DFT results

Compound & Method & C-I bond length in the transition state (breaking bond) [Å] & Rigid-slab imaginary frequency at the first-order saddle point, given as a positive number [1/cm] & net Bader charge of the adsorbate at the transition state [e] & ZPVE correction to the forward barrier height [eV] \\
\hline
*CH3I → *CH3 + *I over Ru(0001) & rev-vdW-DF2 & 2.44 & 244 & -0.02 & -0.07 \\
the reaction CH3I* → CH3* + I* on Co/Si-terminated CoSi(100) & rev-vdW-DF2 & 2.61 & 345 & -0.13 & -0.06 \\
CH3I* dissociation into CH3* and I* on the Si-terminated C49-TiSi2(021) surface (a < c < b) & rev-vdW-DF2 & 2.72 & 279 & -0.35 & -0.06 \\
the reaction CH3I* → CH3* + I* on Ni-terminated δ-Ni2Si(100) (axes b < a < c) & rev-vdW-DF2 & 2.62 & 364 & -0.11 & -0.06 \\
the reaction CH3I* → CH3* + I* on Al/Rh-terminated RhAl(110) & rev-vdW-DF2 & 2.90 & 282 & -0.24 & -0.09 \\